Simulation summary

1. SbGa2P2As [Imm2], -2% biaxial strain in the (100) plane: PET-OMAD-S (machine-learned potential) volume 21.6 Å³/atom
2. Ga2Se2Te [R-3m, #166]: vdW-DF energy of formation -0.35 eV/atom
3. TaNb6N7 [P-6m2], -1.2% biaxial strain in the (0001) plane: MACE-MPA-0 (machine-learned potential) energy relative to the unstrained cell 7.760 meV/atom, mean in-plane stress, positive in tension -9.660 GPa
4. Mg4GeBr4 [P-43m, #215]: PET-OMat-S (machine-learned potential) volume 30.4 Å³/atom
5. cadmium iron telluride (CdFeTe2) [P-4m2, #115], +3% biaxial strain in the (001) plane: DFT-PBE (remark: doubtful) density of states within about 0.4 eV of the Fermi level 0.695 states/eV per atom
6. NiSi2 [Fm-3m], +2.4% biaxial strain in the (001) plane, other dimensions held: DFT (LDA) density of states within about 0.2 eV of the Fermi level 0.305 states/eV per atom, mean Fermi velocity 6.959 10⁵ m/s, energy relative to the unstrained cell 15.64 meV/atom, mean in-plane stress, positive in tension 7.704 GPa
7. tin strontium titanium oxide (SnSrTi2O6) [Fm-3m, #225]: MACE-MPA-0 (machine-learned potential) shear modulus (Hill average) 96.63 GPa, Young's modulus (Hill average) 246.5 GPa, elastic constant C11 311.1 GPa, elastic constant C12 119.0 GPa, elastic constant C44 97.05 GPa, Poisson's ratio (Hill average) 0.276
8. vacancy-ordered double perovskite Rb2HfI6: PBE0@PBE calculated band gap 3.99 eV
9. ordered GaP0.25As0.75 [Pmm2, #25]: DFT-PBEsol lattice constant a 3.962 Å, lattice constant b 7.932 Å, lattice constant c 5.596 Å, density 5.048 g/cm³, mean distance to the nearest neighbour 2.405 Å
10. InGaS2, sheet, +2% biaxial strain in its plane: DFT-r2SCAN mean electron mass 0.22 m_e
11. ordered In0.75Ga0.25Se0.75S0.25, two-dimensional crystal, +1.2% biaxial strain in its plane: DFT-PBE mean electron mass 0.18 m_e
12. silver copper oxide (AgCu3O2) [R-3m, #166]: GW (G₀W₀@PBE) calculated band gap 1.39 eV